Task: estimate the r2SCAN+rVV10//rev-vdW-DF2 result for Al(N(CH3)2) adsorbed on Al-terminated D023-ZrAl3(110) (remark: the same calculation in rev-vdW-DF2 missed its lab check).
Answer: formation energy (against Al(s), CH4(g), NH3(g) and H2(g)) 1.07 eV

Task: estimate the RPBE//r2SCAN+rVV10 result for the reaction Sb(CH3)3(g) → Sb(CH3)2* + CH3* (dissociative adsorption; Sb(CH3)2 goes to the As atom and CH3 to the Al atom) at two bonded surface atoms (bare Al and bare As) on clean (110) surface of AlAs (cell area 1.36 nm²) (remark: not checked against measurements).
Answer: adsorption energy before reaction (negative if bound) -0.35 eV and reaction energy (from the separated reactants to the product) -0.49 eV

Task: estimate the RPBE result for a single magnesium adatom at a close-packed step of Au(100) (remark: the same calculation in r2SCAN+rVV10 missed its lab check on metal adatoms).
Answer: adsorption energy at the step's foot, from the free atom (negative if bound) -2.295 eV

Task: estimate the r2SCAN+rVV10 result for the reaction O-Si(NCO)3* + H2O → O-Si(NCO)2(OH)* + HNCO (co-reactant's ligand exchange; following O-H* + Si(NCO)4 → O-Si(NCO)3* + HNCO; the grafted Si is bonded to one O of the surface) on SiO₂(101) (α-cristobalite, 4.9 single silanols/nm²) (cell area 1.63 nm²).
Answer: zero-point correction to the activation barrier (from the adsorbed state) -0.10 eV, zero-point correction to the transition-state energy (relative to the separated reactants) 0.02 eV, zero-point correction to the adsorption energy before reaction 0.11 eV and zero-point correction to the reaction energy (from the separated reactants to the separated products) 0.03 eV